DFT results

We ran GGA-PBE on an isolated sheet of PbSb$_{2}$Te$_{4}$ and found that its electron affinity χ is 4.39 eV.
When InBPAs in P$\bar{4}$m2 is calculated with GGA-PBE, the mean atomic volume is 19.4 Å³ per atom.
We ran HSE06@PBE on GeHf$_{2}$O$_{6}$ in C2 (+2.4% biaxial strain in the (100) plane) and found that its theoretical band gap is 5.95 eV.
We ran r²SCAN on Pb$_{2}$BiTaO$_{6}$ in P4/mmm and found that its unit-cell edge length a is 4.241 Å, its lattice constant c is 8.514 Å, its ρ$_{calc}$ is 9.761 g/cm^3 and its mean nearest-neighbour (NN) spacing is 2.227 Å.